r2SCAN+U run on PuLa3K4O8 (R-3m, no. 166) finished: net magnetic moment = 0.00 μB/atom
DFT-r2SCAN run on Ca2MgSn2 (P4/mbm) finished: net magnetic moment = 0.07 μB/atom
r2SCAN+U run on MnCuNa2Cl6 (P1, no. 1) finished: net magnetic moment = 0.40 μB/atom
r2SCAN+rVV10 run on Nb2Rb3Br9 (P6_3/mmc, no. 194) finished: net magnetic moment = 0.00 μB/atom
r2SCAN+rVV10 run on C3H6MnN4O4 (Pca2_1, no. 29) finished: net magnetic moment = 0.00 μB/atom
DFT-r2SCAN run on Y2CoNi3As4 (P-4m2) finished: net magnetic moment = 0.15 μB/atom
DFT-r2SCAN run on Ca2SrSbO6 (P1, no. 1) finished: net magnetic moment = 0.00 μB/atom
r2SCAN+rVV10 run on Sc4FeBr5 (P4_2/nnm, no. 134) finished: net magnetic moment = 0.00 μB/atom
DFT-r2SCAN run on Zn9NiMn2 (P-1, no. 2) finished: net magnetic moment = 0.00 μB/atom
r2SCAN+U run on RaCo3V2O10H2 (R-3m, no. 166) finished: net magnetic moment = 0.17 μB/atom
DFT-r2SCAN run on Zn3CdRb2F12 (R-3m, no. 166) finished: net magnetic moment = 0.11 μB/atom
DFT-r2SCAN run on NbFeB2 (Pnma) finished: net magnetic moment = 0.00 μB/atom